First-principles data

At the r2SCAN+rVV10 level, rhombohedral Sr₃P₂O₈(011̄2) with a monoclinic Nb₂O₅(100) overlayer, fit 2 shows an interfacial work of separation of 0.939 J/m^2, a d_min (film–substrate) of 1.99 Å and an interface dipole Δ of 1.80 eV.

According to r2SCAN+rVV10, rhombohedral YOF(0001) with a cubic RhSi(100) overlayer, fit 2 (remark: this method failed a lab check: work of separation) has an interfacial work of separation of 0.508 J/m^2.

At the HSE06+SOC level, the Ge/In₀.₅₆₂₅Al₀.₄₃₇₅As₀.₃₇₅P₀.₆₂₅ heterojunction, (110) orientation, at the in-plane lattice constant of Ge (remark: this method failed a lab check: barrier for electrons) shows a CBM of In₀.₅₆₂₅Al₀.₄₃₇₅As₀.₃₇₅P₀.₆₂₅ relative to Ge of 0.122 eV.

At the r2SCAN+rVV10 with HSE06 band edges level, a cubic ScAl₃(111) contact to trigonal CaMg₂As₂(0001) (remark: this method failed a lab check: a barrier's change between two metals on one substrate) shows an n-type Schottky barrier height of 1.07 eV and a p-type Schottky barrier height of 0.774 eV.